Computed values

Q: What does r2SCAN+rVV10 give for C4H3N3 in Pc, No. 7?
A: The mean Bader charge (C) is 0.76 e, the mean Bader charge (H) is 0.28 e and the mean Bader charge (N) is -1.29 e.

Q: What does r2SCAN meta-GGA give for Rb2CdO2 in Pbcn, No. 60?
A: The mean Bader charge (Rb) is 0.80 e, the mean Bader charge (Cd) is 1.04 e and the mean Bader charge (O) is -1.32 e.

Q: What does r2SCAN meta-GGA give for Y5Rh4Cu in P4/mmm, No. 123?
A: The mean Bader charge (Y) is 1.60 e, the mean Bader charge (Rh) is -1.67 e and the mean Bader charge (Cu) is -1.30 e.

Q: What does r2SCAN+rVV10 give for LiRaP in Pnma, No. 62?
A: The mean Bader charge (Li) is 0.86 e, the mean Bader charge (Ra) is 1.30 e and the mean Bader charge (P) is -2.16 e.

Task: estimate the r2SCAN meta-GGA result for YMgIr in P-62m, No. 189.
Answer: mean Bader charge (Y) 1.64 e, mean Bader charge (Mg) 1.47 e and mean Bader charge (Ir) -3.11 e

Task: estimate the r2SCAN meta-GGA result for Th3Si2 in P4/mbm, No. 127.
Answer: mean Bader charge (Th) 1.00 e and mean Bader charge (Si) -1.50 e

Q: What does r2SCAN meta-GGA give for KMg3Pd(AsO4)3 in C2/c, No. 15?
A: The mean Bader charge (K) is 0.85 e, the mean Bader charge (Mg) is 1.78 e, the mean Bader charge (Pd) is 0.94 e, the mean Bader charge (As) is 2.84 e and the mean Bader charge (O) is -1.31 e.

Task: estimate the r2SCAN meta-GGA result for NiRh5Pt6 in Immm, No. 71.
Answer: mean Bader charge (Ni) 0.47 e, mean Bader charge (Rh) 0.18 e and mean Bader charge (Pt) -0.23 e

Task: estimate the r2SCAN meta-GGA result for NbW5 in Cmmm, No. 65.
Answer: mean Bader charge (Nb) 0.83 e and mean Bader charge (W) -0.17 e

Q: What does r2SCAN meta-GGA give for BaGeTeO6 in P312?
A: The mean Bader charge (Ba) is 1.71 e, the mean Bader charge (Ge) is 2.53 e, the mean Bader charge (Te) is 3.41 e and the mean Bader charge (O) is -1.27 e.

Task: estimate the r2SCAN meta-GGA result for Nb4SnC2P in P-6m2, No. 187.
Answer: mean Bader charge (Nb) 1.42 e, mean Bader charge (Sn) -0.66 e, mean Bader charge (C) -1.87 e and mean Bader charge (P) -1.27 e

Q: What does r2SCAN meta-GGA give for InHfSbO6 in P-31c?
A: The mean Bader charge (In) is 2.06 e, the mean Bader charge (Hf) is 2.72 e, the mean Bader charge (Sb) is 3.06 e and the mean Bader charge (O) is -1.31 e.

Q: What does r2SCAN meta-GGA give for HfFeIrAl in F-43m, No. 216?
A: The mean Bader charge (Hf) is 1.65 e, the mean Bader charge (Fe) is -0.63 e, the mean Bader charge (Ir) is -2.89 e and the mean Bader charge (Al) is 1.87 e.

Task: estimate the r2SCAN+rVV10 result for Tl2CaPaTe4 in P2/m, No. 10.
Answer: mean Bader charge (Tl) 0.49 e, mean Bader charge (Ca) 1.46 e, mean Bader charge (Pa) 1.87 e and mean Bader charge (Te) -1.08 e

Q: What does r2SCAN+U give for Mg30MnAlO32 in P4/mmm, No. 123?
A: The mean Bader charge (Mg) is 1.74 e, the mean Bader charge (Mn) is 0.81 e, the mean Bader charge (Al) is 2.57 e and the mean Bader charge (O) is -1.74 e.

Task: estimate the r2SCAN meta-GGA result for La3Mg5 in Im-3m.
Answer: mean Bader charge (La) 0.50 e and mean Bader charge (Mg) -0.30 e

Q: What does r2SCAN+U give for EuCoTeO6 in P-31c?
A: The mean Bader charge (Eu) is 2.21 e, the mean Bader charge (Co) is 1.55 e, the mean Bader charge (Te) is 3.42 e and the mean Bader charge (O) is -1.20 e.

Task: estimate the r2SCAN+U result for Ni(VO)2(PO4)2 in P21/c, No. 14.
Answer: mean Bader charge (Ni) 1.42 e, mean Bader charge (V) 2.24 e, mean Bader charge (P) 3.90 e and mean Bader charge (O) -1.37 e

Task: estimate the r2SCAN meta-GGA result for Hf3Au4Si2 in P-62m, No. 189.
Answer: mean Bader charge (Hf) 1.74 e, mean Bader charge (Au) -1.10 e and mean Bader charge (Si) -0.40 e

Q: What does r2SCAN meta-GGA give for HoFe2Ge2 in I4/mmm?
A: The mean Bader charge (Ho) is 1.59 e, the mean Bader charge (Fe) is 0.17 e and the mean Bader charge (Ge) is -0.97 e.

Q: What does r2SCAN meta-GGA give for BaNi2P2 in Fddd, No. 70?
A: The mean Bader charge (Ba) is 1.29 e, the mean Bader charge (Ni) is 0.05 e and the mean Bader charge (P) is -0.69 e.

Task: estimate the r2SCAN meta-GGA result for Ac2HgO4 in C2/m, No. 12.
Answer: mean Bader charge (Hg) 0.80 e, mean Bader charge (Ac) 2.26 e and mean Bader charge (O) -1.33 e

Task: estimate the r2SCAN meta-GGA result for Co2P in Pm, No. 6.
Answer: mean Bader charge (Co) 0.25 e and mean Bader charge (P) -0.51 e

Task: estimate the r2SCAN meta-GGA result for ordered Mg0.4Zn0.6 in Cmce, No. 64.
Answer: mean Bader charge (Mg) 1.51 e and mean Bader charge (Zn) -1.01 e

Q: What does r2SCAN+U give for K2Pu3O8(SeO3)2 in P-1, No. 2?
A: The mean Bader charge (K) is 0.90 e, the mean Bader charge (Pu) is 2.76 e, the mean Bader charge (Se) is 2.07 e and the mean Bader charge (O) is -1.02 e.

Task: estimate the r2SCAN meta-GGA result for NaPrO2 in I41/amd, No. 141.
Answer: mean Bader charge (Na) 0.86 e, mean Bader charge (Pr) 2.12 e and mean Bader charge (O) -1.49 e

Q: What does r2SCAN meta-GGA give for Ba3AgSi2O8 in C2/m?
A: The mean Bader charge (Ag) is 1.03 e, the mean Bader charge (Ba) is 1.62 e, the mean Bader charge (Si) is 3.28 e and the mean Bader charge (O) is -1.56 e.

Q: What does r2SCAN+rVV10 give for C6H28As4N2O20Zn4 in P-1?
A: The mean Bader charge (N) is -1.10 e, the mean Bader charge (H) is 0.31 e, the mean Bader charge (Zn) is 1.43 e, the mean Bader charge (C) is 0.25 e, the mean Bader charge (As) is 2.83 e and the mean Bader charge (O) is -1.26 e.

Task: estimate the r2SCAN+rVV10 result for C12H16S2 in Pc, No. 7.
Answer: mean Bader charge (C) -0.11 e, mean Bader charge (H) 0.03 e and mean Bader charge (S) 0.40 e

Q: What does r2SCAN meta-GGA give for GdPdCd in P-62m, No. 189?
A: The mean Bader charge (Gd) is 1.53 e, the mean Bader charge (Pd) is -1.27 e and the mean Bader charge (Cd) is -0.26 e.

Task: estimate the r2SCAN+U result for Tl2PuBr6 in P21/c, No. 14.
Answer: mean Bader charge (Tl) 0.73 e, mean Bader charge (Pu) 2.09 e and mean Bader charge (Br) -0.59 e

Q: What does r2SCAN meta-GGA give for Ca2HfRh4As3 in P-4m2?
A: The mean Bader charge (Ca) is 1.40 e, the mean Bader charge (Hf) is 1.57 e, the mean Bader charge (Rh) is -0.71 e and the mean Bader charge (As) is -0.51 e.